With HSE06 on r2SCAN geometries, we obtain for an O atom (bonded to 4 Zn at 1.93 to 2.00 Å) in amorphous InZnO_x (In/Zn = 1/2) (non-defective cell, melt-quench realization 6) (remark: such values missed their lab check; a learned potential made the glass) a quadrupole coupling C_Q of ¹⁷O of 2.57 MHz.

Calculations on ruthenium (space group Fm-3m, no. 225) (uniaxial tension along [111] superimposed on a constant hydrostatic pressure of 8 GPa, other stress components relaxed, stress and strain relative to the hydrostatic state) with DFT (r2SCAN) (remark: not checked against measurements; approximate; only a few wavevectors were tested) yield a true stress at the first instability (by a soft phonon) of 24.9 GPa and an engineering tensile strain at the first instability of 4.3 %.

Calculations on the reaction Ti(N(CH3)2)2Cl2* + H* → Ti(N(CH3)2)2Cl* + HCl* on Si/Ti-terminated C54-TiSi2(131) (axes a < b < c) with rev-vdW-DF2 (remark: a reactant or product has no intact minimum) yield a Ti-Cl distance in the transition state (breaking bond) of 3.61 Å, a Cl-H distance in the transition state (forming bond) of 1.47 Å, a magnitude of the transition state's imaginary frequency (rigid slab) of 187 cm-1, a net Bader charge on the adsorbate in the transition state of -0.36 e and a zero-point correction to the forward barrier of -0.11 eV.

Calculations on a C atom (bonded to 2 H, N and C; one of 3 alike) of intact adsorbed Hf(NEtMe)4 on clean W(110) (surface coverage 0.67 nm⁻²) with PBEsol ΔSCF on r2SCAN+rVV10 geometries (remark: its lab check passed, but had no case like this) yield a core-level C 1s binding energy (from the Fermi level, calibrated to one measured line) of 285.57 eV.

With HSE06-D3//r2SCAN+rVV10, we obtain for C2H4 adsorbed on hydroxylated β-Ga2O3(010), with 5.8 terminal OH and 5.8 bridging OH per nm² (coverage 0.73 per nm², intact) (remark: not checked against measurements) an adsorption energy (negative if bound) of -0.38 eV.

Calculations on the etch step *OH + *OH → *O + H2O(g) (H2O forming from OH and a neighbouring OH; once the site has reacted with 2 HF) on adsorbate-free wurtzite-type ZnO(10-10) (periodic slab with a lateral area of 1.34 nm²) with r2SCAN+rVV10 (remark: not checked against measurements; other bonds change too; the initial surface may have a lower form) yield a reaction energy (to the separated products, at the best site found) of 1.62 eV.

With DFT-LDA, we obtain for La,Nb-codoped polar orthorhombic ZrO2 (Pca2₁) with 6.25% La and 6.25% Nb on the cation sites (epitaxially strained to the (001) plane of the polar phase at 0% biaxial strain, in its own lowest-energy orientation, single Zr28La2Nb2O64 SQS) (remark: not checked against measurements) an energy relative to the polar Pca21 film of 0.0 meV per formula unit.

With r2SCAN molecular dynamics, we obtain for one impact of a neutral 25 eV Ar atom on hydroxylated m-HfO2(-111) (2.3 terminal + 2.3 bridging OH nm⁻²) after 4.6 nm⁻² OH → Cl exchanges (θ = 0° from the surface normal, impact parameter b = 0.71 Å (Cl, height 1.5 Å) and 0.86 Å (Hf, depth 0.8 Å), T_slab = 0 K, depth = 0 at the topmost host atom, negative above) (remark: one trajectory, not a mean) a kinetic energy of the slab (at 1.2 fs) of 0.00 eV, a kinetic energy of the slab (at 7.1 fs) of 0.00 eV, a kinetic energy of the slab (at 13 fs) of 0.02 eV, a kinetic energy of the slab (at 19 fs) of 0.55 eV, a kinetic energy of the slab (at 24.2 fs) of 4.13 eV and a kinetic energy of the slab (at 27.2 fs) of 8.01 eV.

Calculations on a vacancy–Mg defect pair (V(Ga)–Mg(Ga)) in wurtzite gallium nitride (spin magnetic moments of 2 and 1 μB in charge states -2 and -3, respectively) with HISS + one-dimensional multiphonon theory with HSE06 coupling (remark: the pair isn't bound at some charges; from an extrapolated curve; other routes probably dominate; such values missed their lab check badly, and real capture can be far faster) yield a direct multiphonon capture cross-section at 300 K (hole capture at charge -3) of 4.1e-24 cm².

With LC-ωPBE-D3(BJ)/SMD//B3LYP-D4, we obtain for ClO⁻ oxidation of the germanium–hydrogen bond of GeH2(GeH3)-H, a cluster representing germanium, in aqueous medium (concerted oxidation with 3 additional explicit waters, etchant concentration 1 mol L⁻¹) (remark: this method missed its lab check; B3LYP-D4 and ωB97M-V disagree, so the saddle may be misplaced; only the oxidant's O transfer was searched, and its Cl transfer may be much faster; ωB97M-V's barriers for Ge and SiGe are far above those from measured etch rates) a Gibbs energy barrier at 25 °C (largest rise from the reactants or any minimum reached first) of 158.6 kJ/mol and a log10 of the Eyring rate per bond in s⁻¹ (25 °C, 1 mol/L of etchant) of -15.0.

Calculations on the reaction MoOBr3* → MoBr3* + O* on Si-terminated hexagonal MoSi2(10-11) with RPBE//rev-vdW-DF2 (remark: this method puts whole depositions too far uphill; the surface itself rearranges) yield a reaction energy (each species adsorbed separately) of -0.27 eV.

Calculations on the reaction O-Co(EtCp)* + H2O → O-Co(OH)* + EtCpH (co-reactant's ligand exchange; following O-H* + Co(EtCp)2 → O-Co(EtCp)* + EtCpH; the grafted Co is bonded to one O and one OH of the surface) on α-cristobalite SiO2(101) surface with a single-silanol density of 4.9 nm⁻² (1.63 nm² slab cell) with transition-state theory on r2SCAN+rVV10 (remark: this method missed its lab check on barriers; a spin crossing wasn't calculated; its electronic state is in doubt; the products lie above the transition state) yield a log10 of the rate constant of crossing the barrier in s⁻¹ (from the adsorbed state, 100 °C) of 2.1, a log10 of the rate constant of crossing the barrier in s⁻¹ (from the adsorbed state, 200 °C) of 4.5, a log10 of the rate constant of crossing the barrier in s⁻¹ (from the adsorbed state, 300 °C) of 6.1 and a log10 of the rate constant of crossing the barrier in s⁻¹ (from the adsorbed state, 400 °C) of 7.2.